Computed values

the reaction 1/2 [Al(CH3)2Cl]2(g) + 1/3 [CuCl]3(g) → Cu(s) + Al(CH3)Cl2(g) + CH3(g) was studied in r2SCAN+rVV10//rev-vdW-DF2 (remark: this method missed its lab check, putting depositions too far uphill), where its reaction energy (electronic) equals 0.95 eV, its free energy change of the reaction at 200 °C, 1 bar of each gas equals 0.00 eV, its free energy change of the reaction at 300 °C, 1 bar of each gas equals -0.17 eV and its free energy change of the reaction at 400 °C, 1 bar of each gas equals -0.34 eV.